Relaxed structures from a DFT study of Bi on As's site at the perfect screw dislocation in GaAs (F-43m)

They can include metastable forms and reference structures, such as a clean host or a free molecule. Learned potentials proposed many of the starting structures, and made any amorphous part.

The defect in the dipole's cell (As287BiGa288), relaxed in r2SCAN:
576
Lattice="21.2493 -19.6576 2.0034 20.655 19.6576 -2.0062 0 0 16.0337" pbc="T T T"
Ga 30.101 10.243 -0.966
As 27.772 9.471 -0.751
Ga 13.84 6.886 -0.677
As 13.844 9.338 -0.747
As 25.461 6.183 -0.561
Ga 16.158 10.171 -0.597
Ga 23.123 10.262 -0.565
As 16.157 12.625 -0.562
Ga 25.428 13.561 -0.59
As 18.51 6.121 -0.505
Ga 20.82 6.964 -0.486
As 20.81 9.42 -0.528
As 23.113 12.719 -0.505
Ga 18.464 13.472 -0.472
Ga 18.538 3.669 -0.361
As 18.441 15.926 -0.326
Ga 20.74 16.784 -0.295
Ga 40.737 0.403 0.024
As 20.665 19.233 -0.031
Ga 5.79 0.486 0.112
Ga 30.001 0.568 0.29
As 25.699 -3.656 0.384
Ga 14.122 -2.954 0.382
As 5.691 2.925 0.384
Ga 36.14 3.662 0.425
Ga 28.013 -2.81 0.465
Ga 8.006 3.696 0.619
As 11.852 -3.88 0.694
Bi 33.656 2.703 0.698
As 8.01 6.162 0.733
As 30.403 -6.952 0.835
Ga 11.81 -6.295 0.775
Ga 31.274 6.962 0.914
As 10.336 9.398 0.982
As 31.287 9.421 0.988
As 9.457 -6.961 1.124
Ga 10.33 6.938 1.062
Ga 32.712 -6.154 1.197
As 28.931 6.26 1.223
Ga 12.667 10.169 1.209
As 32.701 -3.671 1.285
As 12.727 2.783 1.329
Ga 28.934 3.839 1.29
Ga 26.614 10.283 1.297
As 15.018 6.088 1.374
As 17.326 9.373 1.426
As 24.295 9.456 1.423
As 26.615 12.745 1.366
Ga 14.988 13.427 1.435
Ga 7.04 -2.764 1.529
Ga 15.03 3.631 1.52
As 21.989 6.155 1.526
Ga 17.333 6.918 1.476
Ga 24.3 7 1.452
Ga 19.637 10.215 1.477
As 19.626 12.67 1.527
Ga 21.935 13.515 1.524
As 4.739 -3.637 1.587
Ga 35.049 -2.968 1.596
As 26.651 2.907 1.576
As 10.712 -0.567 1.659
As 19.708 2.849 1.68
Ga 22.008 3.7 1.666
As 21.9 15.967 1.681
As 34.903 -0.532 1.9
Ga 12.946 0.369 1.917
Ga 26.607 0.438 1.892
As 17.502 -0.454 2.023
As 24.339 -0.395 1.979
Ga 2.286 0.441 2.005
Ga 19.795 0.402 1.968
Ga 37.219 0.368 2.001
As 6.958 -0.329 2.096
As 20.017 -16.804 2.292
Ga 22.318 -15.951 2.307
As 22.197 -3.688 2.286
Ga 17.57 -2.904 2.274
Ga 24.498 -2.835 2.322
As 22.287 -13.497 2.445
As 19.926 -6.979 2.442
Ga 22.235 -6.139 2.445
As 15.269 -3.751 2.404
As 37.219 2.813 2.41
Ga 4.539 3.734 2.406
Ga 17.646 -12.715 2.495
Ga 24.598 -12.659 2.517
As 17.631 -10.264 2.545
As 24.595 -10.201 2.546
Ga 19.943 -9.432 2.493
Ga 15.279 -6.204 2.54
As 15.336 -13.547 2.596
As 26.911 -6.904 2.603
As 29.267 -3.626 2.605
Ga 10.611 -2.911 2.614
Ga 26.908 -9.359 2.678
As 9.177 3.014 2.721
Ga 12.964 -9.474 2.762
As 12.968 -7.025 2.776
Ga 29.242 -6.097 2.78
Ga 30.026 0.615 2.902
Ga 32.359 3.726 2.935
As 32.457 6.165 2.878
Ga 30.107 10.257 3.046
Ga 9.076 0.609 3.067
As 11.524 6.107 3.135
As 33.921 -7.038 3.197
Ga 8.286 -6.093 3.192
Ga 11.525 3.64 3.229
Ga 31.567 -2.914 3.347
As 30.05 3.019 3.293
Ga 13.842 6.914 3.335
Ga 27.775 7.016 3.286
As 13.833 9.375 3.266
As 27.78 9.471 3.275
As 8.313 -3.624 3.364
Ga 16.156 10.179 3.414
Ga 23.121 10.253 3.443
Ga 25.426 13.551 3.41
As 18.504 6.109 3.503
As 25.463 6.19 3.451
Ga 20.815 6.956 3.52
As 20.808 9.411 3.479
As 16.15 12.632 3.452
As 23.113 12.709 3.5
Ga 18.458 13.48 3.539
As 36.235 -3.783 3.58
Ga 3.544 -2.832 3.65
As 16.217 2.808 3.583
Ga 18.527 3.654 3.648
Ga 25.481 3.735 3.566
Ga 38.527 -2.911 3.698
As 23.18 2.889 3.688
As 18.43 15.935 3.688
Ga 20.73 16.789 3.72
As 38.459 -0.457 3.945
As 27.908 -0.33 3.876
As 3.388 -0.393 3.992
As 20.96 -0.423 3.996
Ga 16.264 0.37 3.966
Ga 23.237 0.44 3.966
Ga 33.892 0.369 4.043
Ga 40.752 0.401 4.002
As 20.639 19.238 3.996
As 13.936 -0.483 4.068
Ga 5.654 0.442 4.076
As 23.487 -16.769 4.288
Ga 18.864 -16 4.348
As 18.737 -3.725 4.293
Ga 21.037 -2.871 4.262
As 31.661 -0.566 4.306
Ga 18.762 -6.178 4.441
As 25.692 -3.637 4.388
Ga 14.078 -2.926 4.389
Ga 27.993 -2.766 4.441
As 5.713 2.91 4.394
As 18.809 -13.541 4.476
As 25.764 -13.471 4.528
Ga 21.119 -12.694 4.46
As 21.109 -10.237 4.499
Ga 23.423 -9.397 4.535
As 16.453 -7.017 4.53
As 23.413 -6.939 4.474
Ga 35.981 3.64 4.459
Ga 16.458 -9.47 4.568
Ga 25.727 -6.096 4.562
Ga 14.149 -12.756 4.655
Ga 28.077 -12.652 4.698
As 14.145 -10.304 4.717
As 28.077 -10.2 4.704
As 11.744 -3.66 4.68
As 33.675 2.785 4.703
Ga 8 3.835 4.679
As 30.412 -6.967 4.848
Ga 11.758 -6.144 4.776
As 7.989 6.256 4.756
Ga 30.403 -9.422 4.933
Ga 31.265 6.981 4.939
As 10.34 9.412 4.991
As 31.279 9.432 5.004
As 9.448 -6.938 5.14
Ga 10.335 6.955 5.069
Ga 32.765 -6.297 5.194
Ga 12.667 10.181 5.25
As 32.806 -3.881 5.27
As 28.951 6.176 5.254
Ga 26.601 10.294 5.304
As 12.72 2.733 5.367
Ga 28.916 3.709 5.387
As 15.013 6.069 5.377
As 17.327 9.366 5.429
As 24.29 9.451 5.433
As 26.598 12.745 5.379
Ga 14.983 13.442 5.449
Ga 7.06 -2.807 5.502
Ga 15.027 3.606 5.535
As 21.983 6.156 5.534
Ga 17.329 6.909 5.483
Ga 24.293 6.994 5.463
Ga 19.639 10.213 5.482
As 19.633 12.671 5.53
Ga 21.943 13.518 5.528
As 4.747 -3.653 5.585
Ga 35.077 -2.959 5.584
As 26.614 2.925 5.601
Ga 9.042 0.556 5.672
As 19.707 2.849 5.685
Ga 22.008 3.703 5.67
As 21.915 15.973 5.682
As 35.14 -0.506 5.92
Ga 19.779 0.4 5.945
Ga 26.739 0.484 5.861
As 17.497 -0.461 5.97
As 6.833 -0.387 6.025
As 24.435 -0.38 5.986
Ga 37.382 0.376 6.014
Ga 12.851 0.328 6.132
Ga 2.279 0.439 6.051
As 20.034 -16.81 6.311
Ga 22.328 -15.957 6.317
As 22.209 -3.682 6.302
Ga 17.56 -2.908 6.269
Ga 24.512 -2.822 6.339
As 15.261 -3.759 6.385
As 37.198 2.812 6.387
Ga 4.539 3.732 6.391
As 22.292 -13.502 6.453
Ga 17.635 -12.732 6.505
Ga 24.602 -12.66 6.527
Ga 19.938 -9.436 6.504
As 19.928 -6.98 6.455
Ga 15.276 -6.211 6.536
Ga 22.24 -6.137 6.456
As 15.318 -13.563 6.621
As 17.624 -10.275 6.558
As 24.591 -10.206 6.554
As 26.901 -6.927 6.605
As 29.223 -3.651 6.583
Ga 12.959 -9.475 6.739
Ga 26.909 -9.384 6.68
As 12.958 -7.021 6.724
As 9.173 2.87 6.652
Ga 29.221 -6.109 6.778
Ga 10.609 -3.013 6.827
Ga 32.432 3.647 6.817
As 31.645 -0.586 6.901
As 32.453 6.115 6.864
As 10.696 -0.588 7.083
As 11.509 6.1 7.137
Ga 30.097 10.253 7.06
Ga 8.265 -6.101 7.213
Ga 31.562 -3.014 7.155
Ga 11.481 3.639 7.204
As 33.915 -7.024 7.264
As 30.116 2.879 7.348
Ga 13.84 6.885 7.339
Ga 27.764 7.029 7.263
As 13.845 9.338 7.268
As 27.77 9.475 7.271
As 8.27 -3.645 7.404
Ga 16.159 10.17 7.417
As 16.159 12.624 7.45
Ga 25.429 13.562 7.427
As 18.51 6.12 7.513
As 25.459 6.185 7.46
Ga 20.819 6.964 7.531
As 20.81 9.419 7.489
Ga 23.123 10.262 7.452
As 23.114 12.719 7.512
Ga 18.465 13.473 7.543
As 36.217 -3.762 7.6
As 16.239 2.814 7.599
Ga 25.465 3.73 7.612
Ga 38.515 -2.909 7.718
Ga 3.563 -2.825 7.65
As 23.164 2.888 7.698
Ga 18.537 3.668 7.655
As 18.443 15.927 7.688
Ga 20.742 16.783 7.72
Ga 33.803 0.327 7.846
Ga 23.225 0.437 7.941
As 38.451 -0.461 8.016
As 3.489 -0.381 8.003
As 20.93 -0.421 7.99
As 27.783 -0.387 7.963
Ga 16.427 0.379 7.97
Ga 40.733 0.401 8.041
As 20.667 19.232 7.983
As 14.186 -0.504 8.056
Ga 5.792 0.486 8.128
As 23.486 -16.768 8.305
Ga 18.842 -15.989 8.339
As 18.721 -3.721 8.298
Ga 21.022 -2.869 8.265
Ga 29.991 0.56 8.317
Ga 18.751 -6.176 8.448
As 25.698 -3.656 8.401
Ga 14.122 -2.953 8.399
As 5.696 2.924 8.401
Ga 35.98 3.608 8.449
As 18.811 -13.537 8.484
As 25.767 -13.47 8.54
Ga 21.121 -12.696 8.464
As 21.108 -10.241 8.506
Ga 23.421 -9.402 8.544
As 16.439 -7.014 8.539
As 23.411 -6.947 8.484
Ga 28.012 -2.809 8.483
Ga 16.446 -9.471 8.576
Ga 25.725 -6.11 8.57
As 33.674 2.729 8.635
Ga 8.01 3.696 8.636
Ga 14.125 -12.744 8.663
Ga 28.074 -12.631 8.743
As 14.123 -10.281 8.726
As 28.078 -10.182 8.73
As 11.852 -3.878 8.712
As 8.012 6.162 8.749
Ga 11.809 -6.293 8.794
Ga 30.411 -9.412 8.945
As 30.404 -6.948 8.852
Ga 31.281 6.964 8.933
As 10.336 9.398 8.997
As 31.285 9.422 9.007
As 9.455 -6.954 9.145
Ga 10.331 6.938 9.078
Ga 32.712 -6.151 9.211
As 28.935 6.259 9.242
Ga 12.668 10.167 9.223
As 32.699 -3.667 9.301
As 12.727 2.784 9.346
Ga 28.944 3.836 9.322
Ga 26.609 10.288 9.315
As 15.018 6.089 9.39
As 17.326 9.374 9.441
As 24.292 9.458 9.441
As 26.613 12.749 9.385
Ga 14.986 13.434 9.437
Ga 7.04 -2.762 9.545
Ga 15.03 3.632 9.536
As 21.986 6.156 9.543
Ga 17.332 6.919 9.492
Ga 24.295 7.002 9.469
Ga 19.637 10.216 9.493
As 19.626 12.671 9.543
Ga 21.935 13.515 9.541
As 4.74 -3.637 9.604
Ga 35.032 -2.931 9.593
As 26.655 2.909 9.599
As 10.712 -0.565 9.676
As 19.702 2.848 9.697
Ga 22 3.7 9.683
As 21.9 15.968 9.698
As 34.889 -0.486 9.909
Ga 12.946 0.37 9.934
Ga 26.602 0.44 9.914
As 17.501 -0.455 10.04
As 24.336 -0.397 9.998
Ga 2.288 0.439 10.019
Ga 19.793 0.401 9.986
Ga 37.216 0.373 10.019
As 6.958 -0.328 10.112
As 20.011 -16.807 10.31
Ga 22.314 -15.952 10.324
As 22.194 -3.693 10.302
Ga 17.569 -2.905 10.291
Ga 24.495 -2.837 10.338
As 15.268 -3.752 10.42
As 37.171 2.814 10.404
Ga 4.541 3.732 10.421
As 22.285 -13.498 10.462
Ga 17.624 -12.744 10.511
Ga 24.597 -12.661 10.534
Ga 19.932 -9.445 10.509
As 19.92 -6.989 10.458
Ga 22.23 -6.145 10.461
As 15.307 -13.584 10.613
As 17.618 -10.286 10.562
As 24.593 -10.204 10.563
As 26.909 -6.907 10.62
Ga 15.279 -6.205 10.557
As 29.264 -3.632 10.621
Ga 10.611 -2.909 10.631
Ga 26.906 -9.362 10.695
As 9.178 3.014 10.739
Ga 12.962 -9.473 10.781
As 12.967 -7.024 10.793
Ga 29.24 -6.102 10.798
Ga 32.474 3.639 10.752
Ga 30.022 0.606 10.923
As 32.47 6.108 10.861
Ga 9.077 0.61 11.085
Ga 30.102 10.266 11.056
As 33.921 -7.04 11.209
Ga 8.283 -6.085 11.21
Ga 11.526 3.64 11.246
As 11.524 6.107 11.152
As 30.123 3.011 11.277
Ga 27.772 7.018 11.297
As 13.833 9.375 11.282
As 27.778 9.473 11.29
As 8.312 -3.618 11.382
Ga 31.563 -2.926 11.365
Ga 13.842 6.915 11.352
Ga 16.154 10.184 11.427
Ga 25.424 13.554 11.429
As 18.502 6.11 11.52
As 25.459 6.191 11.466
Ga 20.812 6.957 11.537
As 20.806 9.413 11.496
Ga 23.119 10.255 11.461
As 16.146 12.638 11.461
As 23.112 12.711 11.518
As 36.23 -3.773 11.568
As 16.215 2.809 11.601
Ga 25.469 3.736 11.577
Ga 18.456 13.481 11.553
Ga 38.526 -2.909 11.709
Ga 3.545 -2.831 11.666
As 23.17 2.888 11.702
Ga 18.524 3.655 11.666
As 18.428 15.936 11.701
Ga 20.728 16.791 11.735
As 27.906 -0.337 11.894
As 38.462 -0.456 11.958
As 3.388 -0.393 12.008
As 20.957 -0.425 12.014
Ga 16.263 0.371 11.983
Ga 23.233 0.439 11.984
Ga 40.755 0.401 12.014
As 20.639 19.24 12.01
As 13.936 -0.483 12.085
Ga 5.655 0.442 12.092
Ga 33.89 0.361 12.059
As 23.491 -16.77 12.3
Ga 18.829 -15.999 12.345
As 18.736 -3.728 12.309
Ga 21.035 -2.874 12.278
As 31.66 -0.585 12.318
As 25.687 -3.642 12.404
Ga 14.078 -2.926 12.406
As 5.713 2.91 12.411
As 18.8 -13.543 12.493
As 25.764 -13.473 12.544
Ga 21.113 -12.698 12.475
As 21.103 -10.241 12.516
As 16.452 -7.022 12.546
As 23.408 -6.943 12.49
Ga 18.76 -6.181 12.457
Ga 27.989 -2.775 12.457
Ga 35.983 3.636 12.472
Ga 16.455 -9.476 12.583
Ga 23.418 -9.401 12.551
Ga 25.723 -6.101 12.578
As 33.677 2.781 12.641
Ga 14.14 -12.761 12.663
Ga 28.077 -12.655 12.715
As 14.142 -10.309 12.733
As 28.076 -10.204 12.721
As 11.744 -3.659 12.697
Ga 8 3.834 12.697
Ga 11.757 -6.143 12.793
As 7.989 6.255 12.773
Ga 30.402 -9.428 12.95
As 30.41 -6.975 12.865
Ga 31.268 6.972 12.918
As 10.339 9.41 13.009
As 31.278 9.426 13
Ga 10.335 6.953 13.086
As 9.446 -6.931 13.155
Ga 32.763 -6.31 13.209
As 32.805 -3.898 13.284
As 28.954 6.17 13.256
Ga 12.666 10.178 13.268
Ga 26.6 10.294 13.319
As 12.72 2.733 13.385
Ga 28.919 3.702 13.358
As 15.012 6.071 13.395
As 17.324 9.371 13.445
As 24.289 9.451 13.45
As 26.598 12.746 13.396
Ga 7.059 -2.805 13.521
Ga 17.327 6.912 13.5
Ga 24.292 6.995 13.478
Ga 19.637 10.215 13.499
As 19.63 12.672 13.546
Ga 14.984 13.435 13.466
Ga 21.941 13.52 13.546
As 4.745 -3.652 13.604
Ga 35.084 -2.991 13.585
As 26.612 2.922 13.597
Ga 15.027 3.606 13.553
As 21.982 6.157 13.55
Ga 9.041 0.556 13.69
As 19.705 2.849 13.701
Ga 22.006 3.704 13.685
As 21.912 15.976 13.698
As 35.164 -0.55 13.898
Ga 26.738 0.483 13.876
As 17.496 -0.462 13.986
As 6.832 -0.385 14.043
As 24.435 -0.381 14.002
Ga 19.777 0.4 13.962
Ga 37.394 0.371 14.033
Ga 12.851 0.328 14.149
Ga 2.279 0.44 14.066
As 20.028 -16.809 14.301
Ga 22.324 -15.958 14.321
As 22.208 -3.683 14.319
Ga 17.56 -2.909 14.285
As 15.261 -3.76 14.401
Ga 24.511 -2.824 14.356
As 37.238 2.814 14.38
Ga 4.535 3.731 14.405
As 22.29 -13.504 14.467
Ga 17.632 -12.733 14.523
Ga 24.599 -12.663 14.542
Ga 19.937 -9.437 14.522
As 19.927 -6.981 14.472
Ga 22.239 -6.138 14.473
As 15.315 -13.565 14.632
As 17.623 -10.276 14.575
As 24.587 -10.211 14.57
As 26.893 -6.937 14.622
Ga 15.276 -6.212 14.551
As 29.207 -3.676 14.598
Ga 26.905 -9.392 14.696
As 12.958 -7.023 14.739
As 9.172 2.87 14.67
Ga 32.367 3.693 14.703
Ga 12.959 -9.477 14.753
Ga 29.212 -6.128 14.794
Ga 10.609 -3.013 14.844
As 31.619 -0.64 14.895
As 32.442 6.143 14.856
As 10.696 -0.588 15.101
Ga 8.264 -6.1 15.23
Ga 31.543 -3.055 15.166
Ga 11.48 3.638 15.221
As 11.508 6.1 15.155
As 33.914 -7.028 15.282
As 30.087 2.882 15.334
Ga 27.767 7.024 15.269
As 8.27 -3.645 15.422
As 36.218 -3.773 15.616
As 16.24 2.815 15.617
Ga 25.47 3.728 15.617
Ga 38.515 -2.915 15.734
Ga 3.56 -2.823 15.668
As 23.167 2.888 15.71
Ga 33.808 0.148 15.814
As 38.457 -0.466 16.035
As 3.487 -0.38 16.021
As 20.931 -0.42 16.006
As 27.791 -0.387 15.976
Ga 16.427 0.379 15.986
Ga 23.226 0.438 15.956
As 14.186 -0.505 16.073
As 23.48 -16.767 16.315
Ga 18.871 -15.986 16.338
As 18.722 -3.72 16.314
Ga 21.023 -2.868 16.282
As 18.816 -13.533 16.5
Ga 21.124 -12.693 16.48
As 21.111 -10.238 16.523
As 23.411 -6.946 16.501
Ga 18.752 -6.174 16.464
As 25.765 -13.471 16.556
Ga 16.446 -9.468 16.593
Ga 23.423 -9.4 16.56
As 16.439 -7.012 16.555
Ga 25.726 -6.11 16.587
Ga 14.13 -12.747 16.673
As 14.123 -10.281 16.741
As 28.076 -10.184 16.747
Ga 28.072 -12.632 16.76
Ga 30.409 -9.415 16.963
